DFT results

[PBEsol on HSE06 geometries] c-Si, nearest-neighbor C_i–H_i pair, charge 0, spin 1/2, about C1 symmetry, nucleus: Si with 1 C at 1.89 Å and 3 Si at 2.32 to 2.43 Å, 3.15 Å from the atom with the most spin (remark: the isotropic part lacks core polarization): ²⁹Si a_iso = -54.0 MHz, ²⁹Si anisotropic hyperfine parameter b (with A∥ = a + 2b) = -1.23 MHz
[DLPNO-CCSD(T)/CBS//B3LYP-D4 plus ωB97M-V/SMD solvation] aqueous-phase hydrolysis of the Si-O linkage by H3O⁺ in the Si(OH)2F-OSiH3 cluster representing SiO2, 3 further explicit waters, etchant at 1 mol/L, associative path (remark: this method missed its lab check; probably too high, as the hydronium must stay beside the bond): ΔG‡(25 °C, largest rise from reactants or any earlier minimum) = 95.5 kJ mol⁻¹, log10 of the reaction rate per bond in 1/s from the Eyring equation at 25 °C with 1 M etchant = -3.9
[HISS] O vacancy near the amorphous HfO2/amorphous In2O3 interface, 1.3 Å into the amorphous In2O3 from interface 1, total charge +2, reaction: H in the O vacancy + H on a nearby anion → the vacancy + H2 (remark: one path at one site in one model; the reactants have a lower arrangement; not checked against measurements): forward activation energy = 0.67 eV, energy change of the reaction (products minus reactants) = 0.33 eV
[r2SCAN meta-GGA] wurtzite GaN with Mg on 4.17% of the cation sites and Ta on 2.08% of the cation sites, stress-free, one quasi-random Ga45Mg2TaN48 cell, single domain (remark: not checked against measurements): piezoelectric constant e33 = 0.79 C m⁻², piezoelectric constant e31 = -0.40 C m⁻², piezoelectric constant e15 = -0.27 C m⁻², effective thin-film piezoelectric coefficient e31,f = -0.61 C m⁻²
[r²SCAN-D4//PBE0-D3(BJ)] the gas-phase reaction ZnMe(nBu) → ZnHMe + C4H8, C4H8: 1-butene (remark: not checked against measurements): reaction enthalpy at 298 K = 97.8 kJ mol⁻¹
[r²SCAN+rVV10] clean Ge(001) 2×1, reaction PH3(g) → PH2* + H* (dissociative adsorption; PH2 goes to the Ga atom and H to the Ge atom) at the two atoms of one dimer (bare Ge and bare Ga), 2.56 nm² cell: ΔZPE of the transition state relative to the separated reactants = -0.06 eV, ZPE correction to the reaction energy, separated reactants → product = 0.02 eV
[DD-PBE0 on HSE06 geometries] InGaZnO4 in P2/m, N on O's site next to Sn on Ga's site, Ga and Zn ordered in rows, charge +1, spin 1/2, on the O site with 2 Ga and 2 Zn at a mean 2.03 Å, about C1 symmetry, nucleus: Zn with 3 O at 1.95 to 1.99 Å and 1 N at 1.98 Å, 1.98 Å from the atom with the most spin: eQV_zz/h (⁶⁷Zn) = 8.52 MHz, atomic spin population (Voronoi partitioning) = 0.005 electrons
[rev-vdW-DF2] 1T-HfS2-monolayer-supported Rh3 cluster, lowest form found, including any reaction with the surface (remark: the same calculation in r2SCAN+rVV10 missed its lab check; it reacts with the surface, and a lower structure may well be missing): energy released per atom when isolated adatoms aggregate into the cluster (positive if exothermic) = 0.64 eV, per-atom energy with the bulk metal as zero = 0.81 eV, per-atom atomization energy of the supported cluster, to free atoms and the bare surface = 5.30 eV
[r2SCAN meta-GGA] a-InGaZnO (In:Ga:Zn = 3:1:1), O atom (bonded to 4 In; 3.68 Å from the defect) at an O vacancy (charge +2; the missing O was bonded to 2 In and 2 Zn; nearest metals Zn at 2.2 Å, In at 2.4 Å, In at 2.5 Å, Zn at 2.7 Å and Ga at 3.4 Å) (remark: such values missed their lab check; a learned potential made the glass): nuclear quadrupole coupling constant C_Q of ¹⁷O = -1.77 MHz, asymmetry ηQ of the quadrupole coupling tensor = 0.46
[rev-vdW-DF2] elementary step SiH2CH2CHCH2* + * → SiHCH2CHCH2* + H* on CoSi2(111) with Si termination (remark: this method missed its lab check): activation energy from the adsorbed reactant = 0.29 eV
[PBEsol + dilute-defect thermodynamics with r²SCAN vibrations] TiSi in #62, Si_i, in an open site, not as a dumbbell, lowest such form found (remark: not checked against measurements): log10 of the equilibrium defect concentration per lattice site at 400 °C in the stoichiometric crystal = -29.0, log₁₀ of the thermal-equilibrium defect concentration per lattice site at 400 °C for an 0.2 at.% Si excess = -19.1, log₁₀ of the thermal-equilibrium defect concentration per lattice site at 400 °C for an 0.2 at.% Ti excess = -39.3
[harmonic transition-state theory on r²SCAN+rVV10//rev-vdW-DF2] Mo(111) surface reaction step MoO2Br2(s) + SiH3(s) → MoO2Br(s) + SiH3Br(s), with (s) denoting an adsorbed surface species (remark: the same calculation in rev-vdW-DF2 missed its lab check on barriers; only an estimate, as no saddle converged): log₁₀(k1/s⁻¹), forward step, per site with θ = 1 for each adsorbed reactant, T = 200 °C = -12.4, log₁₀(k1/s⁻¹), forward step, per site with θ = 1 for each adsorbed reactant, T = 300 °C = -7.7, log₁₀(k1/s⁻¹), forward step, per site with θ = 1 for each adsorbed reactant, T = 400 °C = -4.4, base-10 logarithm of the per-site reverse rate constant in s⁻¹ at 300 °C and unit coverages = 7.1
[ωB97M-V//r²SCAN+rVV10] Ge(111):H, reaction SiHCl3(g) + H* → SiHCl2* + HCl(g) (exchange with a surface group; the two bonds swap partners) at a surface Ge atom, 1.25 nm² cell (remark: not checked against measurements): ΔE_ads before reaction (negative if bound) = -0.31 eV, energy of reaction between isolated reactants and isolated products = 0.42 eV, reaction energy excluding product desorption (separated reactants to adsorbed products) = 0.21 eV, desorption energy of the gas-phase product = 0.22 eV
[PBEsol on r²SCAN+rVV10 geometries] ferroelectric o-phase (Pca21) Hf0.5Zr0.5O2 (001) layer between two grounded W (110) contacts, 8 cation planes thick, ordered alloy, bcc W strained to fit the film, abrupt single-domain model, polarization counted from cubic fluorite, polarized from bottom to top, with one O moved from the film's outermost layer into the electrode at the top interface, one per 79 Å², neutral cell (remark: not checked against measurements; an unfinished lab check has two electrodes in the wrong order): energy to transfer that O atom into the electrode = 3.02 eV
[RPBE//rev-vdW-DF2] dissociation step *CCCHCC → *CHCC + *C2 on the Al-terminated (001) facet of theta-phase CuAl2: activation energy from the adsorbed reactant = 1.02 eV
[optB88-vdW//rev-vdW-DF2] the reaction Rh(CH2CHCH2)3(g) → Rh(s) + 21/4 C(s) + 15/4 CH4(g) (remark: this method missed its lab check, putting depositions too far uphill): ΔEel for the reaction = -5.31 eV, ΔrG at 200 °C, pi = 1 bar for every gas = -6.99 eV, ΔrG at 300 °C, pi = 1 bar for every gas = -7.31 eV, ΔrG at 400 °C, pi = 1 bar for every gas = -7.62 eV